At the PBE+U level, Gd$_{5}$GaAl$_{2}$ (space group I4/mcm) shows a net spin moment of 4.78 μB per atom.
According to rev-vdW-DF2, NbCr$_{4}$C$_{5}$ (space group R$\bar{3}$m) has a net spin moment of 0.46 μB per atom.
At the GGA-PBE level, TbNi₄Si (space group Cmmm, orthorhombic) (-0.5% (001) biaxial strain) shows a net spin moment of 1.02 μB per atom.
According to GGA-PBE, V$_{2}$Rh$_{3}$Pd$_{3}$ (space group P6$_{3}$/mmc) has a net spin moment of 0.02 μB per atom.
At the GGA-PBE level, a two-dimensional (2D) nanosheet of Fe$_{2}$PbGeI$_{2}$ shows a net spin moment of 0.91 μB per atom.
According to r²SCAN, Na$_{2}$Mn$_{5}$Si$_{4}$O$_{14}$ (space group P1) has a net spin moment of 0.20 μB per atom.
At the GGA-PBEsol level, MnFe$_{2}$Ni$_{9}$ (space group P$\bar{3}$m1) (+1.5% biaxial strain in the (0001) plane) shows a net spin moment of 1.20 μB per atom.
At the GGA-PBEsol level, Heusler Co$_{2}$MnGa (space group Fm$\bar{3}$m) (+4.5% uniaxial strain along [110]) shows a net spin moment of 1.02 μB per atom. Measurements on unstrained Co2MnGa (Fm-3m) find a saturation moment per atom of 1.02 μB.
At the GGA-PBEsol level, CoCuAl$_{2}$ (space group P4/mmm) (at 8 GPa) shows a net spin moment of 0.04 μB per atom.
At the GGA-PBE level, Fe$_{2}$SiO$_{4}$ (space group Fmm2) shows a net spin moment of 0.00 μB per atom.
At the r2SCAN+rVV10 level, Mn$_{2}$HgTe$_{3}$ (space group Imm2) (remark: not the ground state) shows a net spin moment of 1.67 μB per atom.
At the TPSS level, InMnO$_{3}$ (space group P6$_{3}$/mmc) (remark: not the ground state) shows a net spin moment of 0.78 μB per atom.